Q: What does rMGGAC give for orthorhombic BaTl₂S₂Se₂ in Cccm, orthorhombic?
A: The directionally averaged hole effective mass (harmonic mean) is 0.797 m₀.

Task: estimate the HISS result for orthorhombic CsKCaBrI₃ in Imm2, orthorhombic (remark: doubtful).
Answer: directionally averaged hole effective mass (harmonic mean) 1.915 m₀

Task: estimate the r2SCAN result for cubic VRhGe in F4̄3m, cubic (remark: doubtful).
Answer: directionally averaged hole effective mass (harmonic mean) 0.515 m₀

Q: What does GAM give for rhombohedral ordered Sn₀.₈Ge₀.₂Te in R3̄m, rhombohedral (remark: doubtful)?
A: The directionally averaged hole effective mass (harmonic mean) is 0.072 m₀.

Q: What does TASK give for trigonal GeSb₄STe₆ in P3̄m1, trigonal?
A: The directionally averaged hole effective mass (harmonic mean) is 0.090 m₀.

Q: What does BEEF-vdW give for Pb4CdTeSe4 in I4/m?
A: The directionally averaged hole effective mass (harmonic mean) is 0.336 m₀.

Q: What does HISS give for La2FeCoO6 in R-3?
A: The directionally averaged hole effective mass (harmonic mean) is 0.838 m₀ and the highest spin magnetic moment among all atomic sites is 4.170 μB.

Task: estimate the r2SCAN+D4 result for monoclinic Ca₄O₃F₂ in C2/m, monoclinic (remark: doubtful).
Answer: directionally averaged hole effective mass (harmonic mean) 1.704 m₀

Task: estimate the TASK result for tetragonal Al₃P₂As in P4̄m2, tetragonal.
Answer: directionally averaged hole effective mass (harmonic mean) 0.422 m₀

Task: estimate the PBEsol result for rhombohedral CdZn₃SeTe₃ in R3m, rhombohedral.
Answer: directionally averaged hole effective mass (harmonic mean) 0.177 m₀, VRH shear modulus G 21.31 GPa, polycrystalline Young's modulus (Hill) 56.03 GPa, C11 82.69 GPa, C12 34.97 GPa and C13 32.39 GPa

Task: estimate the r2SCAN result for rhombohedral NaLiCo₂O₄ in R3̄m, rhombohedral (periodic 1/1 multilayer).
Answer: directionally averaged hole effective mass (harmonic mean) 3.766 m₀

Q: What does PBEsol give for orthorhombic GaAl₂B₂N₅ in Imm2, orthorhombic (remark: doubtful)?
A: The directionally averaged hole effective mass (harmonic mean) is 0.687 m₀.